Computed values

With r²SCAN+rVV10, we obtain for S-adsorbed ZrN(100) (θ = 9.5 S/nm², initially adsorbate-free surface) (0.84 nm² cell) (remark: a rebuilt layer, which a real surface needn't reach; from a provisional projection; the slab may be too thin) an arithmetic mean of the S-Zr ICOHP over added S atoms bonded to 3 Zr of -3.63 eV and a mean ICOBI per S–Zr bond, added S with 3 Zr neighbors of 0.70.